Simulation summary

With r2SCAN meta-GGA, we obtain for the (110) surface plane of AlCo<sub>2</sub>Ru (Fm-3m) (6.1 Å thin film) an average DOS within approximately ±0.2 eV of the Fermi level of 0.682 states/eV per atom, a DOS spin polarization near E<sub>F</sub> of -40.61 % and a highest spin moment of any atom of 1.832 Bohr magnetons.
With r2SCAN meta-GGA, we obtain for S<sub>7</sub>SeY<sub>4</sub> (P1) a bulk modulus B<sub>0</sub> of 74 GPa.